First-principles data

[r²SCAN+rVV10] Ba5P9 (Fdd2): ρ = 4.20 g/cc, energy above the convex hull of competing phases = 0 meV per atom, cohesive energy per atom = 4.13 eV/atom, DOS at the Fermi level = 0.20 per eV per atom